First-principles data

[LAK on r²SCAN geometries] InGaZnO4 (amorphous, quench rate = 3 K/ps), O atom (bonded to 1 In and 2 Ga; 2.84 Å from the defect) at an O vacancy holding one H (charge -1; as H on metal; the missing O was bonded to 1 In, 1 Ga and 1 Zn; nearest metals In at 1.7 Å, Ga at 1.8 Å, Zn at 2.1 Å, Zn at 2.8 Å and Ga at 3.1 Å) (remark: such values missed their lab check; a learned potential made the glass; metals trap two of the electrons, and in HSE06 such forms are almost never as stable as charge +1): quadrupole coupling C_Q of ¹⁷O = 3.65 MHz
[r²SCAN+rVV10] α-cristobalite SiO2 (101) with silanol number αOH = 4.9 nm⁻² (single silanols), surface O atom (bonded to Si, and to Hf of the adsorbate; 0.4 Å below the adsorbate-free surface's top heavy atom) beside the adsorbed product of the step O-Hf(C5H5)(NMe2)2* + H2 → O-HfH(C5H5)(NMe2)* + HNMe2 (earlier: HfCp(NMe2)3 binds at O-H and loses NMe2 as HNMe2), coverage = 0.61/nm2 (remark: the product may have lower forms): bond length O-Si = 1.60 Å, bond length O-Hf (to the adsorbate) = 1.94 Å
[r²SCAN+rVV10] cluster of 4 Pd atoms on a WSe2 monolayer, lowest in energy among the heaped or upright isomers: shortest Pd-Pd distance within the cluster = 2.55 Å, shortest distance to a surface Se atom = 2.40 Å, net Bader charge on the cluster = -0.02 e, net Hirshfeld spin moment on the cluster = 1.7 μB, adhesion energy against the free cluster frozen in this shape (positive if bound) = 2.85 eV
[one-shot HSE06 on r²SCAN+rVV10 orbitals and geometries] a free-standing (101) film of 6 cation layers cut from rutile (P42/mnm) SnO2, with 1 × (O replaced by NH) on each face per 27 Å² cell (remark: not checked against measurements; sensitive to the arrangement of H; the k-mesh can miss a band edge): ionisation energy (mean of both faces) = 6.86 eV